Calculations on an extra Na atom in amorphous Al2SiO5 (charge +1, mean over cells) with DD-PBE0 on r2SCAN geometries (remark: not checked against measurements; a learned potential made the glass) yield an effective migration barrier over 10 Å, measured from the lowest site of 1.60 eV.